Simulation summary

amorphous InGaZnO4 (cooled at 270 K/ps), metal atom (of those within 4 Å) whose 1s level changes most at interstitial H (charge +1)
functional: LAK ΔSCF on r²SCAN geometries
remark: not checked against measurements; a learned potential made the glass; without the cell's charged background, about 0.2 eV higher per unit of positive charge; some sites include a lasting rearrangement of the glass
min. ΔBE(Zn 2p) (13 Zn sites, vs. mean Zn BE of the defect-free film): -0.08 eV
maximum ΔE$_{B}$(Zn 2p) over 13 Zn-occupied sites, referenced to the mean for Zn in the defect-free film: 1.10 eV
ΔE$_{B}$(Zn 2p) relative to the Zn average in the defect-free film (mean of the 8 sites coordinated to 4 O): 0.29 eV

the reaction Al(CH3)* → Al* + CH3* on Al/Rh-terminated RhAl(110) precovered with 4.0 Cl per nm², 1.01 nm² cell
functional: r²SCAN+rVV10//rev-vdW-DF2
remark: this method puts whole depositions too far uphill; the layer rearranges into a higher form than its reference, and a lower one may exist; an adsorbed state may be short-lived
ΔE$_{r}$ (each adsorbed species calculated separately): 1.67 eV

bare monoclinic HfO2(-111), C atom (in C4H9O; bonded to O and 3 C) of reacted tBuOH (split into C4H9O (on Hf) and H (on O)), coverage 0.76 per nm²
functional: r²SCAN ΔSCF on r²SCAN+rVV10 geometries
remark: its lab check passed, but had no case like this; other products may be lower
C 1s binding energy (referenced to the vacuum level of the adsorbate-free surface, calibrated to one measured line): 291.48 eV

C on O's site with added H near the interface of amorphous HfO2 on amorphous InGa3Zn2O8, 0.1 Å into the amorphous HfO2 from interface 1
functional: HSE06 hybrid DFT
remark: one site in one model; the passivant doesn't stay bonded at the defect
total spin magnetic moment (q = +7): 0.00 μ_B

clean a-Al$_{2}$O$_{3}$ slab, Cl atom (bonded to Al) of intact adsorbed AlCl3, coverage 0.90 per nm²
functional: HSE06 ΔSCF on r²SCAN+rVV10 geometries
remark: its lab check passed, but had no case like this; one small patch, and a learned potential made the glass; partly dissociated, with a bond stretched by over 18%; a bond of the surface opens
Cl 2p3/2 binding energy (referenced to the vacuum level of the adsorbate-free surface, calibrated to one measured line): 204.93 eV

clean (-111) face of ZrO$_{2}$ in the monoclinic phase, surface Zr atom (bonded to 6 O, and to O of the adsorbate; 1.4 Å below the adsorbate-free surface's top heavy atom; one of 3 alike) beside intact adsorbed W(CO)6, coverage 0.75 per nm²
functional: r²SCAN+rVV10
length of the shortest zirconium–oxygen bond: 2.07 Å
longest Zr–O bond length: 2.16 Å
Zr(surface)-O(adsorbate) bond distance: 2.46 Å

breaking of the Ti-O bond in a cluster model of TiO$_{2}$, Ti(OH)$_{3}$-OTi(OH)$_{3}$, on reaction with H$_{3}$PO$_{4}$ in the aqueous phase, no further explicit waters, etchant at 1 mol/L, a path on which the metal first binds the new group
functional: PBE0-D3(BJ)/SMD//B3LYP-D4
remark: this method missed its lab check; includes the metal's uptake of water; the metal may hold too few waters; forms with a further bridge, which can be much lower, were left out
relative Gibbs energy of the post-reaction complex (25 °C, separated reactants as zero): -14.4 kJ/mol

Co diffusion along the (11-21)[1-100] symmetric tilt grain boundary in hcp Ru
functional: r2SCAN meta-GGA
remark: this method missed its lab check
energy of Co in the substitutional position above its ground-state configuration there: 0.00 eV
energy of the Co–vacancy complex on Ru sites above the most stable Co configuration there: 1.81 eV